First-principles data

[HSE06] NaF in Cmmm, No. 65: calculated direct band gap = 7.89 eV [lab value: NaF (Fm-3m): band gap 11.5 eV (approximate)]
[r2SCAN+U] SnCoKO4 in P21/m, No. 11: calculated direct band gap = 2.92 eV
[PBE] Li2O in Pnma, No. 62: calculated direct band gap = 5.40 eV
[HSE06] AlBiO3 in R-3, No. 148: calculated direct band gap = 4.50 eV
[r2SCAN] TlFe2S3 in P21/m: calculated direct band gap = 1.25 eV
[PBE] NdTiO2N in Pnma (remark: 4f levels left out): calculated direct band gap = 0.86 eV
[HSE06] CuBiRa2Se4 in Cmc21, No. 36: calculated direct band gap = 1.95 eV
[HSE06] RhAl3O6 in R-3, No. 148: calculated direct band gap = 4.48 eV
[HSE06] NbRhSr2O6 in P21/c, No. 14: calculated direct band gap = 2.86 eV
[r2SCAN+rVV10] Cs2KYBr6 in P42/m: calculated direct band gap = 4.66 eV
[r2SCAN] TaTiMn2O6 in R3, No. 146: calculated direct band gap = 0.82 eV
[HSE06] AlScMg2Se5 in P3m1, No. 156: calculated direct band gap = 2.72 eV
[r2SCANh] olivine-type Mg2SiSe4: calculated direct band gap = 3.20 eV, crystal density = 3.99 g cm⁻³, formation energy with respect to competing phases = -25 meV atom⁻¹
[HSE06] TaLaF8 in Cccm, No. 66: calculated direct band gap = 7.26 eV
[HSE06] VCuFr2S4 in Fddd, No. 70: calculated direct band gap = 2.59 eV
[HSE06] NaLi3Te2 in Pmn21: calculated direct band gap = 3.35 eV